trigonal BiFeO3 [P31c, no. 159]
functional: r²SCAN+U
computed bandgap: 2.42 eV

trigonal Ni2O6Pd [P-31m, no. 162]
functional: r²SCAN+rVV10
atomic volume: 10.2 Å³ per atom

trigonal CsMn4NaP4 [P-3m1, no. 164]
functional: r²SCAN
computed bandgap: 0.00 eV

cubic Co7Si4Ti4 [P-43m, no. 215]
functional: r²SCAN
largest atomic magnetic moment: 1.22 μB
magnetization: 0.33 T
modulus of the electron spin polarization P(E_F): 65 %

tetragonal SbYZr [I4/mmm, no. 139]
functional: GGA-PBEsol
atomic volume: 24.4 Å³ per atom

KInS2 [I-42d]
functional: r²SCAN+rVV10
formation energy: -1.12 eV atom⁻¹

hexagonal B6TaTiZr [P6mm, no. 183]
functional: r²SCAN
density: 7.66 g/cm3
formation energy ΔE_cp relative to the most competing phases: 12 meV atom⁻¹
cohesive energy per atom: 7.13 eV atom⁻¹
DOS at E_F: 0.22 per eV per atom

HgCo2O4 [Pmma]
functional: GGA-PBE
shear modulus: 25 GPa
E: 63 GPa